Calculated properties

formula; system; theory; remark; first-neighbour distance of the Mo atom [Å]
amorphous SrTiO3 with one added Mo atom; q = +6, average of the lowest-energy sites of the cells; r²SCAN; "this method missed its lab check; a learned potential made the glass"; 1.77